Computed values

With optB88-vdW, we obtain for Zr3Ir6FeCo2 (space group C2/m) (remark: not the ground state; doubtful: it includes the strain energy of another functional's geometry) a formation energy from the elements of -0.57 eV atom⁻¹. Calculations on NaCd2GaSe4 (space group I-4) with DFT (LDA) (remark: doubtful: it includes the strain energy of another functional's geometry) yield a formation energy from the elements of -0.63 eV atom⁻¹.